| formula | symmetry | theory | remark | energy relative to the composition-weighted average of CdS and MgS in their P63mc forms [meV/atom] |
|---|---|---|---|---|
| Mg2CdS3 | Cmc2_1, orthorhombic | PET-OMat-S (machine-learned potential) | - | 1.278 |
| MgCd5S6 | P31m, trigonal | r2SCAN+rVV10 | doubtful: it includes the strain energy of another functional's geometry | 0.729 |